crystal; space group; case; method; remark; result; measured
Ca₃Ti₂O₇; I4/mmm, No. 139; -; r2SCAN+rVV10; -; E_f -3.43 eV per atom; Ca3Ti2O7 (Cmc21): formation enthalpy = -3950.5 kJ/mol (298 K)
Mg₂HfIn₃; Cmmm, No. 65; -; r2SCAN+rVV10; -; "ρ 7.46 g/cc; formation energy with respect to competing phases 7 meV/atom; crystal binding energy relative to isolated atoms 3.24 eV per atom; total DOS at the Fermi energy 0.30 per eV per atom"; -
hexagonal Pd2Ge; P-62m; (11-21) surface; RPBE; -; surface energy per unit area 0.92 J m-2; -
Li4Ni3Ti5O16; P1; -; r2SCAN+U+rVV10; the magnetic order is undecided; net magnetization 0.07 Bohr magnetons per atom; -
tetragonal pentamolybdenum trisilicide; -; (112) surface plane; r²SCAN; -; vacuum work function 4.20 eV; -
VCo; Pm3̄m, No. 221; -; r²SCAN; -; ferromagnetic stabilization energy relative to the lowest competing magnetic order 78 meV per magnetic atom; -
Zr8CN2; C2/m; neutral N vacancy, N-rich; r²SCAN; -; E_form 4.25 eV; -
SrAu2In2; Pnma; -; r2SCANh; -; net magnetization 0.00 Bohr magnetons per atom; -
Pt3Ge4; R-3m; interstitial N; r²SCAN; with the framework broken; binding energy (BE) of one additional N atom -1.64 eV; -
BaLaAlO4; P212121; (012) surface; r²SCAN; -; surface energy per unit area 1.15 J m-2; -
Li4Hf3S8; R-3m; (01-12) surface, against: Si; r2SCAN+rVV10; from the mean of two faces 0.6 eV apart; "ionisation potential from a semi-local functional 6.03 eV; semi-local DFT electron affinity (EA) 4.45 eV"; -
Sb₂Se₂S; R3̄m, No. 166; substitutional Pb on the Sb site (PbSb); a hydrogen-like model (on r2SCAN+rVV10's band mass); a hydrogen-like estimate; "acceptor level above the VBM 0.00 eV; energy separation between the deepest defect level and the nearest band edge 0.00 eV"; -
MgCrO₄ (magnesium chromate); C2/m, No. 12; -; r²SCAN; -; "high-frequency relative permittivity 3.38; frequency of the lowest Γ-point optical mode 40 cm-1; frequency of the highest optical mode at the Γ point (LO–TO splitting included) 1087 cm-1"; -
Th₃ScN; Pm3̄m, No. 221; -; r²SCAN; -; E_f -0.67 eV per atom; -
KYTe2; R-3m; (10-17) surface; r²SCAN; -; surface energy per unit area 0.35 J m-2; -
L21 Co₂ZrAl; -; -; r²SCAN; -; average volume per atom 14.1 Å³ per atom; -